First-principles data

AcAsCa2O6 [#146] was studied in DFT-PBEsol, where its electronic contribution to the dielectric constant equals 4.23, its lowest zone-centre optical mode frequency equals 106 1/cm, its highest phonon frequency at Γ with the non-analytical term correction equals 710 1/cm and its mean infrared-active phonon frequency equals 171 1/cm. Within DFT (r2SCAN), Ca3Zn3Te2O12 [Ia-3d] is found to have an electronic contribution to the dielectric constant of 3.63, a lowest zone-centre optical mode frequency of 83 1/cm and a highest phonon frequency at Γ with the non-analytical term correction of 756 1/cm. CaMgSi [F-43m] was studied in DFT (r2SCAN), where its electronic contribution to the dielectric constant equals 10.92. Within DFT (r2SCAN), LiSCN (lithium thiocyanate) [#12] is found to have an electronic contribution to the dielectric constant of 2.90. BaCaHf2O6 [P42mc] was studied in DFT-PBEsol, where its electronic contribution to the dielectric constant equals 4.63, its lowest zone-centre optical mode frequency equals 61 1/cm, its highest phonon frequency at Γ with the non-analytical term correction equals 782 1/cm and its mean infrared-active phonon frequency equals 137 1/cm. Within DFT (r2SCAN), Li2O4SrTi [#121] is found to have an electronic contribution to the dielectric constant of 3.43, a lowest zone-centre optical mode frequency of 180 1/cm and a highest phonon frequency at Γ with the non-analytical term correction of 814 1/cm. Within DFT (r2SCAN), YTiNbO6 [P21/c] is found to have an electronic contribution to the dielectric constant of 5.36, a minimum optical vibrational frequency of 67 1/cm and a highest phonon frequency at Γ with the non-analytical term correction of 865 1/cm. La4O2N2Se [R3m] was studied in DFT (r2SCAN), where its electronic contribution to the dielectric constant equals 6.50, its lowest zone-centre optical mode frequency equals 54 1/cm and its highest phonon frequency at Γ with the non-analytical term correction equals 495 1/cm. Within DFT (r2SCAN), Zr5F16 [P4/nnc] is found to have an electronic contribution to the dielectric constant of 4.35, a minimum optical vibrational frequency of 50 1/cm, a highest phonon frequency at Γ with the non-analytical term correction of 574 1/cm, a largest principal refractive index of 2.51 and a maximum principal value of the zirconium Born effective charge tensor of 8.13 e. Cl6Cs3La [#225] was studied in DFT (r2SCAN), where its electronic contribution to the dielectric constant equals 2.37. Na2O3Ti [#15] was studied in hybrid DFT (HSE06), where its electronic contribution to the dielectric constant equals 3.66, its lowest zone-centre optical mode frequency equals -51 1/cm and its highest phonon frequency at Γ with the non-analytical term correction equals 702 1/cm. Within HSE06+D3, Li2P2Th [#164] is found to have an electronic contribution to the dielectric constant of 9.38, a lowest zone-centre optical mode frequency of 170 1/cm and a highest phonon frequency at Γ with the non-analytical term correction of 474 1/cm. B2BaO6Zr [#31] was studied in DFT (r2SCAN), where its electronic contribution to the dielectric constant equals 3.26, its lowest zone-centre optical mode frequency equals -40 1/cm and its highest phonon frequency at Γ with the non-analytical term correction equals 1480 1/cm. Within DFT (r2SCAN), CsGaTe2 [#15] is found to have an electronic contribution to the dielectric constant of 5.23. Within DFT (r2SCAN), BiCdO2I [P21/m] is found to have an electronic contribution to the dielectric constant of 5.23. Within hybrid DFT (HSE06), CaO2 (calcium peroxide) [#139] is found to have an electronic contribution to the dielectric constant of 2.96, a lowest zone-centre optical mode frequency of -44 1/cm and a highest phonon frequency at Γ with the non-analytical term correction of 965 1/cm. Ba2BiNbO6 [#148] was studied in DFT (r2SCAN), where its electronic contribution to the dielectric constant equals 5.47, its lowest zone-centre optical mode frequency equals 21 1/cm, its highest phonon frequency at Γ with the non-analytical term correction equals 753 1/cm and its mean infrared-active phonon frequency equals 48 1/cm. ordered Rb0.5KLi0.5SO4 [#164] was studied in DFT (r2SCAN), where its electronic contribution to the dielectric constant equals 2.36, its minimum optical vibrational frequency equals 70 1/cm, its highest phonon frequency at Γ with the non-analytical term correction equals 1219 1/cm and its polar coupling factor 1/ε(∞) − 1/ε(0) equals 0.345. Cl3InPb [#161] was studied in DFT (r2SCAN), where its electronic contribution to the dielectric constant equals 4.19, its lowest zone-centre optical mode frequency equals 34 1/cm, its highest phonon frequency at Γ with the non-analytical term correction equals 240 1/cm and its mean infrared-active phonon frequency equals 54 1/cm. Within DFT (r2SCAN), Na2ZrBr6 [P-31m] is found to have an electronic contribution to the dielectric constant of 3.30. Within DFT (r2SCAN), C2MgNa2O6 [#148] is found to have an electronic contribution to the dielectric constant of 2.41, a minimum optical vibrational frequency of 108 1/cm, a highest phonon frequency at Γ with the non-analytical term correction of 1591 1/cm and a polar coupling factor 1/ε(∞) − 1/ε(0) of 0.266. Within DFT (r2SCAN), BeGeO3 [Cc] is found to have an electronic contribution to the dielectric constant of 2.89, a lowest zone-centre optical mode frequency of 160 1/cm, a highest phonon frequency at Γ with the non-analytical term correction of 1153 1/cm and a mean infrared-active phonon frequency of 362 1/cm. Cs2S (cesium sulfide) [#164] was studied in DFT (r2SCAN), where its electronic contribution to the dielectric constant equals 3.49. Na2LiF3 [P-3m1] was studied in DFT-PBEsol, where its electronic contribution to the dielectric constant equals 1.95, its lowest zone-centre optical mode frequency equals 130 1/cm, its highest phonon frequency at Γ with the non-analytical term correction equals 542 1/cm and its frequency of Li vibrating in phase with its periodic images equals 313 1/cm.